Simulation summary

wurtzite aluminum nitride (space group P6_3mc, no. 186), pair made of a N interstitial and a Sc substitutional on Al (N_i–Sc_Al), charge +2, spin 1/2, about Cs symmetry, nucleus: N with 4 Al at 1.84 to 1.91 Å, 3.02 Å from the atom with the most spin, mean of 2 alike | r2SCAN on HSE06 geometries (remark: the sign means little, as η is near 1) | ¹⁴N NQCC -0.20 MHz